First-principles data

FrRb2TaTe4 (I-42m); LAK (remark: doubtful: it includes the strain energy of another functional's geometry); formation energy per atom -0.9 eV per atom
Cd$_4$HfGeO$_8$ (C2/m); SevenNet-l3i5 (machine-learned potential); formation energy per atom -1.7 eV per atom